rev-vdW-DF2//r2SCAN+rVV10 gives the reaction MoOCl(μ-O)* + H2 → MoHO(μ-O)* + HCl on Si(100)-(2×1), with one H on each dimer atom, carrying the product of Si-H* + MoO2Cl2 → Si-MoO2Cl* + HCl (with one of its O inserted into a bond of the surface) (1.18 nm² cell) (remark: not checked against measurements; a barrierless path may exist; a lower path may exist; a spin crossing wasn't calculated; a structure isn't fully relaxed; the precursor's own reaction is doubtful) a transition-state energy (relative to the separated reactants) of 1.21 eV. transition-state theory on rev-vdW-DF2//r2SCAN+rVV10 gives WOCl4 adsorbed on a full inhibitor layer of (dimethylamino)trimethylsilane (bound by SiMe3(NMe2) + H* → SiC3H9* + C2H7N; 2.7 per nm²) on a-Al2O3 with a surface OH coverage of 7.2 per nm² (1.11 nm² cell) (remark: not checked against measurements; one patch of a glass that a learned potential made; the slab has a lower form; with estimated vibrations) a log10 of the rate constant of molecular desorption in s⁻¹ (250 °C) of 12.6.